Formula & Symmetry & Method & ω$_p$ [eV] & rms Fermi velocity ⟨v_F²⟩^(1/2) [×10⁵ m/s] & ρλ [×10⁻¹⁶ Ω m²] & Lowest plasma frequency ω$_p$ [eV] & Maximum Drude plasma frequency [eV] & ρλ product along the best axis [×10⁻¹⁶ Ω m²] \\
\hline
Sr2NiRhIn4 & Amm2 & r2SCAN & 4.08 & 5.67 & 17.7 & 3.39 & 4.40 & 14.8 \\
SrPd$_{12}$P$_6$ & R$\bar{3}$m & r2SCAN & 1.93 & 1.98 & 30.1 & 1.87 & 2.04 & 28.4 \\
Ca$_7$Rh$_2$Au$_2$ & Imm2 & r2SCAN & 2.12 & 3.35 & 39.1 & 1.99 & 2.36 & 34.6 \\
Co$_3$Pt & Pmmm & r2SCAN & 6.35 & 5.13 & 7.92 & 5.82 & 6.90 & 5.70 \\